Calculated properties

According to HSEsol, Mn2Co2SiGe in P-6m2 (1 + 1 superlattice) has a density of states within about 0.4 eV of the Fermi level of 0.234 states/eV per atom, a spin polarisation near the Fermi level of 0.97 % and a largest spin moment on one atom of 3.680 μB.

According to vdW-DF, orthorhombic NiGe in Pnma has a density of states within about 0.4 eV of the Fermi level of 0.331 states/eV per atom.

According to MS-B86bl, Ti2C in P-3m1 has a density of states within about 0.4 eV of the Fermi level of 0.805 states/eV per atom.

At the LDA level, CoNiGa2 in P4/mmm (3 + 3 superlattice) shows a density of states within about 0.4 eV of the Fermi level of 0.539 states/eV per atom, a spin polarisation near the Fermi level of 2.63 % and a largest spin moment on one atom of 0.297 μB.